Simulation summary

We ran DFT (r2SCAN) on NaPb2IO6 [P21/c] and found that its average partial charge on sodium by Bader partitioning is 0.89 e, its average partial charge on lead by Bader partitioning is 1.45 e, its average partial charge on iodine by Bader partitioning is 3.62 e and its average partial charge on oxygen by Bader partitioning is -1.23 e. When tetragonal Mg5Au4Ge [P4/mmm] is calculated with DFT (r2SCAN), the Au 5d PDOS per atom integrated over occupied states is 9.8, the occupied Au 5d band centre relative to E_F is -5.15 eV, the Ge 4s PDOS per atom integrated over occupied states is 1.8, the occupied Ge 4s band centre relative to E_F is -8.18 eV, the Ge 4p PDOS per atom integrated over occupied states is 3.5 and the occupied Ge 4p band centre relative to E_F is -2.97 eV. We ran DFT (r2SCAN) on Y2Zn16Si [R3m] and found that its wavelength of the reflectance dip is 720 nm and its reflectance at the local minimum of the reflection spectrum is 58 %. When tetragonal Gd2CoGa8 [P4/mmm] is calculated with DFT (r2SCAN), the Gd 5d PDOS at E_F (states/eV/Gd atom) is 0.37, the Gd 4f PDOS at E_F (states/eV/Gd atom) is 0.070, the Co 3d PDOS at E_F (states/eV/Co atom) is 0.67, the Ga 4s PDOS at E_F (states/eV/Ga atom) is 0.065 and the Ga 4p PDOS at E_F (states/eV/Ga atom) is 0.20. When Cr2RhIr [I4/mmm] is calculated with DFT (r2SCAN), the Fermi-level density of states g(E_F) in the presence of SOC is 1.17 per eV per atom and the cohesive energy with SOC is 4.85 eV/atom. We ran hybrid DFT (HSE06) on Ca2CoNpO6 [P21/c] and found that its computed energy gap is 3.1 eV. We ran DFT (r2SCAN) on trigonal AlIr2O6 [P321] and found that its shear modulus G is 129 GPa, its E-modulus is 332 GPa, its Poisson's ratio is 0.29, its theoretical density is 9.49 g/cm3, its bulk modulus (K) is 256 GPa and its elastic anisotropy (universal index) is 0.83. We ran DFT (r2SCAN) on trigonal Ca6Mg2In [P-3m1] and found that its width of the hyperbolic frequency range is 0.00 eV and its absorptive part ε_2 of the interband dielectric function averaged from 800 to 2500 nm is 32.